DFT results

crystal, symmetry, system, theory, remark, result, experimental value
intermetallic IrPt3Rh4, R-3m, -, DFT-PBEsol, -, density of states within about 0.4 eV of the Fermi level 1.456 states/eV per atom; shear modulus (Hill average) 142.7 GPa; Young's modulus (Hill average) 370.4 GPa; elastic constant C11 509.3 GPa; elastic constant C12 217.6 GPa; elastic constant C13 190.3 GPa, -
lead tin telluride Pb5SnTe6, C2/m, -, DFT-r2SCAN, without LO-TO splitting, highest zone-center phonon 107 cm⁻¹, -
AgMgSn, I4mm, on the lattice of AgInSn, DFT-r2SCAN, doubtful, mean Fermi velocity 10.40 10⁵ m/s, -
calcium yttrium nickel arsenide CaYNi2As2, P-3m1, -, DFT-PBEsol, -, lowest optical phonon at the zone centre (negative if imaginary) 83.01 cm⁻¹; resistivity from phonons at 300 K (in the basal plane) 12.24 μΩ cm; resistivity from phonons at 300 K (along c) 319.4 μΩ cm; electron-phonon coupling constant λ 0.194; electrons' mean free path at 300 K 12.23 nm, -
β-As2Te3, R-3m, "-4.5% uniaxial strain along [0001], other dimensions held", HISS, -, calculated band gap 0.37 eV, "unstrained As2Te3 (amorphous): optical gap = 0.83 eV (300 K, liquid quenched)"
MoSi2-type Au2Al, I4/mmm, +0.5% biaxial strain in the (001) plane, EAM (force field), -, lowest optical phonon at the zone centre (negative if imaginary) 94.55 cm⁻¹, -
orthorhombic lanthanum yttrium oxide, -, "+2.4% biaxial strain in the (001) plane, other dimensions held", GW (G0W0 from PBEsol), -, calculated smallest direct gap 7.053 eV, -
Nb4Ir4Ga2BiSb, I-4, -, DFT-PBEsol, -, elastic constant C13 146.0 GPa; elastic constant C33 263.9 GPa; elastic constant C44 77.65 GPa; Poisson's ratio (Hill average) 0.332; longitudinal speed of sound in a polycrystal 4.876 km/s; transverse speed of sound in a polycrystal 2.443 km/s, -